Computed values

akimotoite (magnesium metasilicate) (R-3), (11-20) facet, 7.1 Å film
functional: LDA
computed Eg: 3.6 eV
expt.: bulk MgSiO3 (enstatite, Pbca): band gap = 8.8 eV (300 K, normal-incidence specular reflectance)

PbGe3 (Cmcm)
functional: SevenNet-0 (machine-learned potential)
remark: doubtful: it relaxed to a cell whose proportions differ from the given one's by over 8%
formation energy from the elements: 0.1 eV/atom

tantalum(III) nitride (TaN) (P-3m1), neutral N vacancy, 36-atom cell
functional: r2SCAN
average nearest-neighbor outward relaxation at the defect site: 0.033 Å
maximum atomic displacement in the host lattice: 0.035 Å

CdZn5O6 (P3m1)
functional: PBE
lattice parameter along the a axis: 3.323 Å
lattice constant c: 16.32 Å

WMoSTe3 (P3m1), I substitutional on Te (site 3 of 3), 16.7% I
functional: SCAN
computed E_LUMO − E_HOMO: 0.000 eV

LaRu2P2 (I4/mmm), (101) facet, 3.8 Å film
functional: PET-MAD-S 1.6 (machine-learned potential)
γ_surf: 1.7 J/m²

indium monophosphide (InP), (110) facet, 12.5 Å film
functional: PBE
remark: doubtful: it includes the strain energy of another functional's geometry
γ_surf: 0.6 J/m²
expt.: surface energy = 0.86 J/m² (single crystal, (110) face, indentation bend fracture)

SnGe3AsS2Cl (Pm)
functional: rev-vdW-DF2
mean interlayer d-spacing: 10.31 Å

bismuth disulfide (BiS2) (C2/m), (001) facet, 22.0 Å film
functional: PBEsol
γ_surf: 0.2 J/m²

Li2CSe3 (P6_3/mcm)
functional: r2SCAN
density of electronic states g(E) within roughly 0.4 eV on either side of the Fermi level: 0.122 states/eV per atom

Ti6GaAlC2 (P4/mmm), Mg substituting for Ti (site 3 of 3), 8.33% Mg
functional: PW91
density of electronic states g(E) within roughly 0.4 eV on either side of the Fermi level: 0.655 states/eV per atom

SnSeS (Imma), (110) surface, 5.4 Å film
functional: PBE
γ_surf: 0.2 J/m²

GaAl2PAs2 (P3m1), neutral Al antisite on the As site (next to 1 Al and 3 Ga), 24-atom cell
functional: PBEsol
average nearest-neighbor outward relaxation at the defect site: 0.065 Å
maximum atomic displacement in the host lattice: 0.148 Å

ordered In0.25Ga0.75Te (P3m1), neutral In antisite on the Ga site (site 2 of 3), 32-atom cell, from the pure elements
functional: PBE+D3(BJ)
formation energy: 0.1 eV

ordered Cd0.25Hg0.75I2 (P-42m), neutral I vacancy (next to 1 Cd and 1 Hg), 24-atom cell
functional: PBE+D3(BJ)
remark: doubtful: a reported test of magnetic order or of stability may not show what is said of it
average nearest-neighbor outward relaxation at the defect site: 0.502 Å
maximum atomic displacement in the host lattice: 2.027 Å

WS2, P substituting for S in a sheet, 1 in 24
functional: RPBE
remark: doubtful: it includes the strain energy of another functional's geometry
energy of substitution: 1.9 eV